DFT results

We ran TASK on r2SCAN geometries on Sn-doped 3C-SiC (F-43m) with 3.7% of the C sites substituted (1.8×10²¹ cm⁻³) (periodic dopants in charge state q = 0, undoped lattice parameters from r2SCAN, w/o SOC) (remark: not checked against measurements; the valence band edge is ill-defined) and found that its calculated mean energy of the second-lowest impurity band in the gap (above the valence band edge) is 1.17 eV, its calculated bottom of the second-lowest impurity band in the gap (above the valence band edge) is 0.76 eV, its calculated top of the second-lowest impurity band in the gap (above the valence band edge) is 1.58 eV, its filling of the second-lowest impurity band in the gap is 100 %, its share on Sn of the second-lowest impurity band in the gap is 34 % and its share on Sn's neighbors of the second-lowest impurity band in the gap is 20 %.